Simulation summary

When Ga$_6$Ir$_2$CeLa in Amm2, #38 is calculated with WC, the density of states within about 0.4 eV of the Fermi level is 1.258 states/eV per atom.
When CuAgCa$_4$N$_2$ in Amm2, #38 is calculated with hybrid DFT (HSE06) (remark: doubtful: it includes the strain energy of another functional's geometry), the energy of formation is -0.53 eV per atom.
When Ti substituting for Nb in Nb3S4 in P63/m (1 in 12) is calculated with DFT-PBEsol, the density of states within about 0.4 eV of the Fermi level is 0.414 states/eV per atom.
When Cd substituting for Pd in La2CoPdC in P4/mmm (1 in 6) is calculated with r²SCAN+rVV10, the substitution energy is 0.81 eV.